Calculated properties

formula & system & method & mean length of its Si-Si bonds to the surface (before the kick) [Å] & Si-Cl bond length within the group (before the kick) [Å] & initial net Bader charge of the group [e] \\
\hline
(2×1)-reconstructed Si(100) surface with one H per dimer atom, of which 0.8 per nm² are then replaced with Cl & recoil ejection of SiCl from the surface, kick along the outward normal to the group SiCl as a whole, which has 3 Si-Si bonds to the surface and whose Si lies 1.94 Å below the highest atom, 1.18 nm² cell at 0 K & r²SCAN & 2.37 & 2.08 & -0.19 \\